First-principles data

1. Hf2LaNaO6 (I-42m): PBEsol crystallographic density Dx 7.814 g/cc, average distance from each atom to its closest neighbor 2.155 Å, lattice constant a 5.633 Å, unit-cell edge length c 8.236 Å, average La-site bond length (4 nearest neighbors) 2.431 Å
2. AlInPAs (Pmm2): PBE0 calculated smallest direct gap 2.260 eV
3. MgHfZr2 (Pmm2): PET-MAD-S 1.6 (machine-learned potential) (remark: without LO-TO splitting) highest optical phonon frequency at Γ 251 cm^-1
4. Hg2Cd2S3Se (P3m1): PBE (remark: without LO-TO splitting) highest optical phonon frequency at Γ 266 cm^-1
5. HgBaOSe (Pm): SevenNet-l3i5 (machine-learned potential) heat of formation -1.28 eV atom⁻¹
6. HgPb4S4Se (Cm): PBEsol effective mass of electrons 0.21 m_0
7. RuSnBa2O6 (P4/mmm): PBE heat of formation -1.92 eV atom⁻¹
8. Sn4Cu (Ccce), biaxially strained by +2% in the (001) plane, cell otherwise fixed: RPBE E_strained − E_unstrained 6.949 meV atom⁻¹, mean in-plane normal stress in the tension-positive convention 1.959 GPa